D019 WIr₃, (0001)-oriented surface, 6.6 Å thin film
functional: PBEsol
surface energy σ: 2.94 J m-2

K₂Li₂SnTe₄ (Fmm2), (110)-oriented surface, 8.6 Å thin film
functional: r2SCAN
remark: doubtful: it includes the strain energy of another functional's geometry
surface energy σ: 0.22 J m-2